First-principles data

| Formula | Space group | Method | ρ [g/cc] | Energy above the lowest-energy combination of other phases [meV/atom] | Density of states at the Fermi level [per eV per atom] |
|---|---|---|---|---|---|
| SnTe2 | P-3m1 | optB86b-vdW | 6.65 | 67 | 0.55 |